First-principles data

We ran rev-vdW-DF2 on Co(iPr-amd)2 adsorbed on Al/Co-terminated CoAl(110) (iPr-amd: N,N'-diisopropylacetamidinate) (remark: the program warned about an electronic state) and found that its minimum Co(ads)-Co(surf) bond distance is 2.40 Å, its closest Co(ads)–Al(surf) contact is 2.66 Å, its closest N(ads)–Al(surf) contact is 2.04 Å, its maximum C-C bond length within the adsorbate is 1.53 Å, its length of the Co–N bond in the adsorbed state is 1.97 Å and its longest C-N bond length in the adsorbate is 1.50 Å.